First-principles data

Task: estimate the HSE06 hybrid DFT result for a near-interface Si dangling bond backed by three C, Al2O3 on 4H-SiC(0001) (in the 4H-SiC, 0.9 Å away from interface 1 with Al2O3, Si face (0001)) (remark: one site in one model).
Answer: net spin moment (charge state 0) 1 μB, length of the Si atom's shortest bond, to C (charge state 0) 1.882 Å, intrinsic atomic orbital (IAO) charge of the Si atom (charge state 0) 0.79 e and largest Hirshfeld spin of one atom, on Si (charge state 0) 0.54 μB

Q: What does HSE06 hybrid DFT give for F_i point defect near the interface of a-HfO2 on a-InGa3Zn2O8 (in amorphous HfO2, 0.1 Å from interface 1, coordinated by 1 Hf and 1 Zn in charge state +1 and by 2 Hf and 1 Zn in charge state -1) (remark: one site in one model)?
A: The net spin moment (charge state 0) is 1 μB, the length of the F atom's shortest bond, to Zn (charge state 0) is 2.08 Å, the intrinsic atomic orbital (IAO) charge of the F atom (charge state 0) is -0.64 e and the largest Hirshfeld spin of one atom, on O (charge state 0) is 0.79 μB.